Simulation summary

Compound; Symmetry; Case; Theory; Remark; Substitutional energy [eV]
ScHf4Zn5; P4/mmm, no. 123; W_Sc center, 1 of 4 replaced; r²SCAN; -; 2.1
CuAl6; I4/mmm; Ag substituting for Cu, 1 in 5; PET-OMat-S (machine-learned potential); -; 0.5
Nb3Mo13; Pm-3m, no. 221; Ti_Mo center (site 3 of 4), 1 of 26 replaced; vdW-DF2; doubtful: it includes the strain energy of another functional's geometry; -0.5
monoclinic indium orthovanadate; C2/m, no. 12; Nb_In center (site 2 of 2), 1 of 4 replaced; HSE; doubtful: it includes the strain energy of another functional's geometry; -2.7
Cs2LiIrBr6; P-3m1, no. 164; Te_Br center, 1 of 18 replaced; HSE; -; 2.1
CsCl-type ruthenium monosilicide; Pm-3m, no. 221; Rh_Si center, 1 of 16 replaced; MACE-MPA-0 (machine-learned potential); -; 1.8
SrZn3Ga; I4mm, no. 107; Sn_Ga center, 1 of 5 replaced; GAM; -; 0.1
SnGe3; Cm, no. 8; P_Ge center (site 4 of 12), 1 of 36 replaced; HSE; doubtful: it includes the strain energy of another functional's geometry; 0.7
cubic perovskite strontium metagermanate; -; Zr_Sr center, 1 of 8 replaced; r²SCAN+SOC; doubtful: it includes the strain energy of another functional's geometry; 2.0
HfTiSe4; P2/m, no. 10; Ta_Ti center, 1 of 4 replaced; r²SCAN+D3(BJ); -; 1.2
antiperovskite Ca3SnO; Pm-3m; As substituting for Sn, 1 in 8; LDA; doubtful: it includes the strain energy of another functional's geometry; -0.3
HfCo2; Fd-3m, no. 227; Ni_Co center, 1 of 16 replaced; GGA-PBEsol; -; -0.1
TaVRh6; P4/mmm; Ti substituting for Ta, 1 in 4; PET-OMat-S (machine-learned potential); -; -0.2
Ca2Pd6Ga; C2/m; Zn substituting for Pd (11-fold site), 1 in 24; PET-OMat-S (machine-learned potential); -; -0.2
LaCu2Ga3; P6/mmm, no. 191; Hg_Ga center, 1 of 18 replaced; r²SCAN; -; 0.6
Cd8Se5Te3; Pm, no. 6; P_Se center (site 1 of 5), 1 of 10 replaced; HSE; -; 2.5
indium(II) sulfide; -; Ga_In center in a sheet, 1 of 18 replaced; HSE; doubtful: it includes the strain energy of another functional's geometry; -0.1
PtPdSn4; P4/mmm, no. 123; Cu_Pt center, 1 of 4 replaced; PET-OMat-S (machine-learned potential); -; 1.5
Si4Ge3Sn; C2; Sb substituting for Sn, 1 in 6; r²SCAN; doubtful; 0.4
Ba2AgZn4Al3; P-4m2, no. 115; Li_Ag center, 1 of 4 replaced; GGA-PBEsol; -; 0.0
Ti3TaGa2C2; P3m1, no. 156; N_C center (next to 6 Ti), 1 of 8 replaced; MACE-MPA-0 (machine-learned potential); -; -1.8
Cd3HgSeTe3; P3m1, no. 156; As_Te center (next to 4 Cd), 1 of 12 replaced; HSE; doubtful: it includes the strain energy of another functional's geometry; 1.8
UNi4Al; F-43m, no. 216; Tl_Al center, 1 of 4 replaced; SevenNet-0 (machine-learned potential); -; 1.4
GaB2P3; Cm; S substituting for P (site 2 of 6), 1 in 12; PET-MAD-S 1.6 (machine-learned potential); -; 0.4
Hg3Zn2Te5; Cm, no. 8; Se_Te center (site 4 of 5), 1 of 15 replaced; r²SCAN+D3(BJ); -; -0.1
Tl4ZrTe4; C2/m, no. 12; Sb_Te center (next to 4 Tl and 2 Zr), 1 of 12 replaced; LDA; doubtful: it includes the strain energy of another functional's geometry; 1.1
magnesium tetraboride; Pnma, no. 62; Au_B center (6-fold site), 1 of 32 replaced; AM05; doubtful: it includes the strain energy of another functional's geometry; 3.8
La3Ru2Zn9; C2/m; Y substituting for La (17-fold site), 1 in 6; BEEF-vdW; doubtful: it includes the strain energy of another functional's geometry; 0.1
kesterite Cu2ZnGeS4; I-4; Re substituting for Cu (site 1 of 2), 1 in 10; HSE; -; 4.7
Mg9LaSc2; C2/m, no. 12; Ti_Sc center, 1 of 6 replaced; HSE; -; 0.7
C40 moly disilicide; -; Cu_Mo center, 1 of 9 replaced; r²SCAN; -; 3.7
Ga4AlP2Sb3; Cm, no. 8; Se_P center (next to 1 Al and 3 Ga), 1 of 6 replaced; TM; doubtful: it includes the strain energy of another functional's geometry; 0.1